Computed values

formula  symmetry  theory  result
scandium tungsten rhenium oxide (ScWReO8)  P3m1, no. 156  r2SCAN+rVV10  density of states effective mass for electrons 5.4 m_0; effective density of states in the conduction band at room temperature 3.2e+20 cm^-3; splitting between the lowest and second-lowest conduction bands 0.00 eV; effective mass of holes 5.6 m_0; m*_DOS,h 16 m_0; effective density of states in the valence band at room temperature 1.6e+21 cm^-3
CaMgP2O7 (calcium magnesium pyrophosphate)  P-1, no. 2  r2SCAN meta-GGA  density of states effective mass for electrons 0.50 m_0; effective density of states in the conduction band at room temperature 9e+18 cm^-3; splitting between the lowest and second-lowest conduction bands 1.15 eV; effective mass of holes 9.6 m_0; m*_DOS,h 12 m_0; effective density of states in the valence band at room temperature 1e+21 cm^-3
SmNa2SbS4  P2/m, no. 10  r2SCAN meta-GGA  density of states effective mass for electrons 0.73 m_0; effective density of states in the conduction band at room temperature 1.6e+19 cm^-3; splitting between the lowest and second-lowest conduction bands 0.54 eV; effective mass of holes 0.54 m_0; m*_DOS,h 0.74 m_0; effective density of states in the valence band at room temperature 1.6e+19 cm^-3
C6H8N2O4S  P21/m  r2SCAN+rVV10  density of states effective mass for electrons 6.9 m_0; effective density of states in the conduction band at room temperature 4.5e+20 cm^-3; splitting between the lowest and second-lowest conduction bands 0.00 eV; effective mass of holes 11 m_0; m*_DOS,h 8.9 m_0; effective density of states in the valence band at room temperature 6.7e+20 cm^-3
lanthanum rhodium iridium oxide (LaRhIrO6)  P-31c, no. 163  r2SCAN meta-GGA  density of states effective mass for electrons 6.5 m_0; effective density of states in the conduction band at room temperature 4.1e+20 cm^-3; spacing of the two lowest conduction bands in the spin channel of the CBM 0.18 eV; effective mass of holes 3.9 m_0; m*_DOS,h 6.6 m_0; effective density of states in the valence band at room temperature 4.3e+20 cm^-3
thallium neodymium terbium telluride (Tl3Nd2TbTe6)  C2/m, no. 12  r2SCAN+rVV10  density of states effective mass for electrons 2.2 m_0; effective density of states in the conduction band at room temperature 8.4e+19 cm^-3; splitting between the lowest and second-lowest conduction bands 0.13 eV; effective mass of holes 0.22 m_0; m*_DOS,h 0.22 m_0; effective density of states in the valence band at room temperature 2.5e+18 cm^-3
K2B6H6  Fm-3m  r2SCAN meta-GGA  density of states effective mass for electrons 2.3 m_0; effective density of states in the conduction band at room temperature 8.7e+19 cm^-3; splitting between the lowest and second-lowest conduction bands 0.50 eV; effective mass of holes 5.6 m_0; m*_DOS,h 19 m_0; effective density of states in the valence band at room temperature 2.1e+21 cm^-3
double perovskite cesium sodium yttrium fluoride  -  r2SCAN meta-GGA  density of states effective mass for electrons 0.46 m_0; effective density of states in the conduction band at room temperature 7.9e+18 cm^-3; splitting between the lowest and second-lowest conduction bands 0.81 eV; effective mass of holes 11 m_0; m*_DOS,h 30 m_0; effective density of states in the valence band at room temperature 4.2e+21 cm^-3
cesium gallium oxide (Cs3GaO3)  C2/m, no. 12  r2SCAN meta-GGA  density of states effective mass for electrons 0.45 m_0; effective density of states in the conduction band at room temperature 7.5e+18 cm^-3; splitting between the lowest and second-lowest conduction bands 0.87 eV; effective mass of holes 13 m_0; m*_DOS,h 10 m_0; effective density of states in the valence band at room temperature 8.5e+20 cm^-3
MgVC2O6  R-3, no. 148  r2SCAN+U  density of states effective mass for electrons 6.5 m_0; effective density of states in the conduction band at room temperature 4.2e+20 cm^-3; spacing of the two lowest conduction bands in the spin channel of the CBM 0.06 eV; effective mass of holes 42 m_0; m*_DOS,h 20 m_0; effective density of states in the valence band at room temperature 2.2e+21 cm^-3
rubidium copper oxide (Rb3CuO3)  P-1, no. 2  r2SCAN meta-GGA  density of states effective mass for electrons 18 m_0; effective density of states in the conduction band at room temperature 1.9e+21 cm^-3; splitting between the lowest and second-lowest conduction bands 0.44 eV; effective mass of holes 7.9 m_0; m*_DOS,h 8.5 m_0; effective density of states in the valence band at room temperature 6.3e+20 cm^-3
NaHBrCl  Cm, no. 8  r2SCAN+rVV10  density of states effective mass for electrons 0.39 m_0; effective density of states in the conduction band at room temperature 6.2e+18 cm^-3; splitting between the lowest and second-lowest conduction bands 1.48 eV; effective mass of holes 2.7 m_0; m*_DOS,h 3.4 m_0; effective density of states in the valence band at room temperature 1.6e+20 cm^-3
K3Cu2MgCl9  P-3m1  r2SCAN meta-GGA  density of states effective mass for electrons 1.3 m_0; effective density of states in the conduction band at room temperature 3.7e+19 cm^-3; spacing of the two lowest conduction bands in the spin channel of the CBM 0.00 eV; effective mass of holes 1.5 m_0; m*_DOS,h 2.2 m_0; effective density of states in the valence band at room temperature 8.4e+19 cm^-3
cesium ruthenium fluoride (Cs2RuF6)  I4/mmm, no. 139  r2SCAN meta-GGA  density of states effective mass for electrons 31 m_0; effective density of states in the conduction band at room temperature 4.4e+21 cm^-3; spacing of the two lowest conduction bands in the spin channel of the CBM 0.00 eV; m*_DOS,h 23 m_0; effective density of states in the valence band at room temperature 2.8e+21 cm^-3; separation of the two highest valence bands in the VBM spin channel 0.00 eV
Sn2O(CN2)  Pccn  r2SCAN meta-GGA  density of states effective mass for electrons 0.82 m_0; effective density of states in the conduction band at room temperature 1.9e+19 cm^-3; splitting between the lowest and second-lowest conduction bands 0.00 eV; effective mass of holes 0.65 m_0; m*_DOS,h 0.67 m_0; effective density of states in the valence band at room temperature 1.4e+19 cm^-3
HgPdTeO6  P-31c  r2SCAN meta-GGA  density of states effective mass for electrons 0.45 m_0; effective density of states in the conduction band at room temperature 7.6e+18 cm^-3; splitting between the lowest and second-lowest conduction bands 0.64 eV; effective mass of holes 2.9 m_0; m*_DOS,h 7.6 m_0; effective density of states in the valence band at room temperature 5.3e+20 cm^-3
strontium calcium uranium nitride (SrCa3U2N6)  C2/m, no. 12  r2SCAN meta-GGA  density of states effective mass for electrons 0.98 m_0; effective density of states in the conduction band at room temperature 2.4e+19 cm^-3; spacing of the two lowest conduction bands in the spin channel of the CBM 0.24 eV; m*_DOS,h 22 m_0; effective density of states in the valence band at room temperature 2.6e+21 cm^-3; separation of the two highest valence bands in the VBM spin channel 0.11 eV
cesium potassium thallium fluoride (Cs2K3TlF6)  C2/m, no. 12  r2SCAN meta-GGA  density of states effective mass for electrons 5.4 m_0; effective density of states in the conduction band at room temperature 3.2e+20 cm^-3; splitting between the lowest and second-lowest conduction bands 0.76 eV; effective mass of holes 7.5 m_0; m*_DOS,h 8.3 m_0; effective density of states in the valence band at room temperature 6e+20 cm^-3
As2S5 (arsenic pentasulfide)  C2/c, no. 15  r2SCAN+rVV10  density of states effective mass for electrons 2.7 m_0; effective density of states in the conduction band at room temperature 1.1e+20 cm^-3; splitting between the lowest and second-lowest conduction bands 0.00 eV; effective mass of holes 1.2 m_0; m*_DOS,h 3.3 m_0; effective density of states in the valence band at room temperature 1.5e+20 cm^-3
Fe2Sr2OSe2F2  I4/mmm, no. 139  r2SCAN meta-GGA  density of states effective mass for electrons 8.9 m_0; effective density of states in the conduction band at room temperature 6.7e+20 cm^-3; spacing of the two lowest conduction bands in the spin channel of the CBM 0.50 eV; effective mass of holes 5.7 m_0; m*_DOS,h 6.6 m_0; effective density of states in the valence band at room temperature 4.3e+20 cm^-3
C10H14N2O3  P-1  r2SCAN+rVV10  density of states effective mass for electrons 10 m_0; effective density of states in the conduction band at room temperature 8e+20 cm^-3; splitting between the lowest and second-lowest conduction bands 0.06 eV; effective mass of holes 5.4 m_0; m*_DOS,h 4.9 m_0; effective density of states in the valence band at room temperature 2.7e+20 cm^-3
rhombohedral chromium(III) chloride  R-3, no. 148  r2SCAN+U+rVV10  density of states effective mass for electrons 9.8 m_0; effective density of states in the conduction band at room temperature 7.7e+20 cm^-3; spacing of the two lowest conduction bands in the spin channel of the CBM 0.00 eV; energy separation to the opposite-spin conduction band minimum 0.93 eV; effective mass of holes 3.4 m_0; m*_DOS,h 5.2 m_0
LiK2PS4  Fddd, no. 70  r2SCAN+rVV10  density of states effective mass for electrons 2.5 m_0; effective density of states in the conduction band at room temperature 9.8e+19 cm^-3; splitting between the lowest and second-lowest conduction bands 0.28 eV; effective mass of holes 1.6 m_0; m*_DOS,h 2.7 m_0; effective density of states in the valence band at room temperature 1.1e+20 cm^-3
rubidium lithium neptunium sulfide (Rb2LiNp3S8)  P1, no. 1  r2SCAN+rVV10  density of states effective mass for electrons 4.9 m_0; effective density of states in the conduction band at room temperature 2.8e+20 cm^-3; spacing of the two lowest conduction bands in the spin channel of the CBM 0.16 eV; energy separation to the opposite-spin conduction band minimum 1.08 eV; effective mass of holes 4.8 m_0; m*_DOS,h 3.8 m_0